Simulation summary

r2SCAN run on α-BaAl2Ge2 finished: mass density = 4.64 g cm⁻³, formation energy ΔEcp relative to the most competing phases = -116 meV/atom, cohesive energy = 3.89 eV atom⁻¹, D(EF) = 0.05 per eV per atom
r2SCAN run on ThP2O7 (thorium pyrophosphate) [Pca2_1] finished: mass density = 3.84 g cm⁻³, formation energy ΔEcp relative to the most competing phases = 15 meV/atom, cohesive energy = 6.23 eV atom⁻¹; vs measured: ThP2O7 (α, cubic, Pa-3): density = 4.06 g/cm³ (powder)
rev-vdW-DF2 run on Cs4Li3CuSe2S2 [P-4m2] finished: mass density = 4.38 g cm⁻³, formation energy ΔEcp relative to the most competing phases = 40 meV/atom
r2SCAN run on CeNi3 [Immm] finished: mass density = 8.88 g cm⁻³, formation energy ΔEcp relative to the most competing phases = 56 meV/atom, cohesive energy = 4.76 eV atom⁻¹, D(EF) = 1.17 per eV per atom
r²SCAN+rVV10 run on Hf2Se3 [P6_3/mmc] finished: mass density = 8.41 g cm⁻³, formation energy ΔEcp relative to the most competing phases = 104 meV/atom, cohesive energy = 5.67 eV atom⁻¹, D(EF) = 0.19 per eV per atom
r2SCAN run on Bi8Cu7RuO8Se8 [P-4m2] finished: mass density = 8.82 g cm⁻³, formation energy ΔEcp relative to the most competing phases = 77 meV/atom, cohesive energy = 3.61 eV atom⁻¹
r2SCAN run on Mo26Au [Im-3m] finished: mass density = 10.53 g cm⁻³, formation energy ΔEcp relative to the most competing phases = 61 meV/atom, cohesive energy = 5.49 eV atom⁻¹, D(EF) = 0.70 per eV per atom
r²SCAN+rVV10 run on BaLaSbO [P4/nmm] finished: mass density = 5.99 g cm⁻³, formation energy ΔEcp relative to the most competing phases = 69 meV/atom, cohesive energy = 5.33 eV atom⁻¹